Q: What does r2SCAN+rVV10 give for the etch step (*Ge)2(*GeH)Ge(SH) + HF(g) + H2O(g) → (*Ge)2GeF(SH) + *GeH2 + H2O(g) (HF breaking the Ge-Ge dimer bond, with H2O as the proton's relay) on Ge(100)-(2×1) with one SH and one H on each dimer, all SH on the same side of the dimer row (at a site where one Ge atom starts bonded to S at 2.26, Ge at 2.45, Ge at 2.46, Ge at 2.50 Å, 1.28 nm² cell) (remark: this method missed its lab check on barriers)?
A: The activation barrier (from the adsorbed state) is 1.57 eV, the transition-state energy (relative to the separated reactants) is 0.41 eV and the reverse barrier (from the adsorbed products) is 1.18 eV.

Q: What does r2SCAN+rVV10 give for the reaction O-Mn(iPr-amd)* + HCOOH → O-Mn(O2CH)* + HiPr-amd (co-reactant's ligand exchange; following O-H* + Mn(iPr-amd)2 → O-Mn(iPr-amd)* + HiPr-amd; the grafted Mn is bonded to one O and one OH of the surface; iPr-amd = N,N'-diisopropylacetamidinato) on α-cristobalite SiO2(101) surface with a single-silanol density of 4.9 nm⁻² (1.63 nm² cell) (remark: this method missed its lab check on barriers; no saddle was found; the barrier from the intact adsorbed state is unknown)?
A: The activation barrier (from the start of the path) is 0.00 eV and the overall barrier (largest rise from any state to a later one, desorption included) is 1.69 eV.

Q: What does rev-vdW-DF2//r2SCAN+rVV10 give for the etch step (*N)2SiF2 + HF(g) + NH3(g) → (*N)SiF3 + *NH + NH3(g) (HF breaking the Si-N back bond, with NH3 as the proton's relay; once the site has reacted with 1 HF) on β-Si3N4(10-10) surface with 4.5 NH2 and 4.5 NH groups per nm² (1.32 nm² cell) (remark: r2SCAN+rVV10 missed its lab check on barriers; a higher saddle may lie on the way; a lower path may exist; the saddle covers only part of the step)?
A: The activation barrier (from the adsorbed state) is 1.28 eV.